[AM05] rhombohedral ZrSn5N8 (space group R-3m, no. 166): mean electron mass = 0.13 electron masses